formula & system & functional & remark & ALD window upper limit (scan range 50–400 °C) [°C] \\
\hline
thermal ALD of Ru on Ru(0001) from Ru(MeCp)2, then N2O & doses: 10 Pa for 2 s then 100 Pa for 10 s, with 5 s purges & a mean-field microkinetic model on r2SCAN+rVV10//rev-vdW-DF2 (worse than guessing on published processes) & this model missed its lab check; the model has no sink for the precursor's carbon, so any that stays limits growth; no sign that the precursor is stable & 400 \\